crystal	space group	theory	DOS within ~0.4 eV of EF [states/eV per atom]
Ti12InSn3	Pmmm	DFT-r2SCAN	1.414